With DFT-PBEsol, we obtain for the (100) face of LaAuAl<sub>3</sub> (#107) (4.4 Å thick layer) a density of states within about 0.2 eV of the Fermi level of 0.614 states/eV per atom.
With MS2, we obtain for MoP (#38) (+2% biaxial strain in the (10-10) plane) a density of states within about 0.4 eV of the Fermi level of 0.392 states/eV per atom.
Calculations on the (101) face of SrCo<sub>2</sub>As<sub>2</sub> (#139) (7.4 Å thick layer) with DFT-PBE yield a density of states within about 0.2 eV of the Fermi level of 0.572 states/eV per atom.
With DFT (LDA), we obtain for IrGe (Pnma) a density of states within about 0.2 eV of the Fermi level of 0.543 states/eV per atom.
Calculations on a (001) film of CaBi2 (about 9 Å thick, with La for the outermost Ca) with DFT (LDA) (remark: doubtful) yield a density of states within about 0.2 eV of the Fermi level of 0.510 states/eV per atom.
With HSEsol, we obtain for the (11-20) face of NaBeAs (#194) (3.8 Å thick layer) a calculated smallest direct gap of 2.432 eV.
Calculations on WSiGe (Cmmm) with DFT-PBE yield a density of states within about 0.2 eV of the Fermi level of 0.168 states/eV per atom.
With DFT (LDA), we obtain for P substituting for Sn (next to 1 Ge and 3 Sn) in SnGe3 (P3m1) (11.1% P) a density of states within about 0.4 eV of the Fermi level of 0.163 states/eV per atom.
With rev-vdW-DF2, we obtain for RuCuAl<sub>4</sub> (#97) a density of states within about 0.2 eV of the Fermi level of 0.491 states/eV per atom.
Calculations on the (100) face of Ge<sub>5</sub>C (#44) (3.8 Å thick layer) with PET-OMat-S (machine-learned potential) yield a surface energy of 0.67 J/m².
With PET-MAD-S 1.6 (machine-learned potential), we obtain for the (11-20) surface of InBNSb (R3m) (7.2 Å film) a surface energy of 0.65 J/m².
Calculations on the (010) surface of CaMgF4 (Cmmm) (7.1 Å film) with LAK yield an electron affinity of 2.58 eV.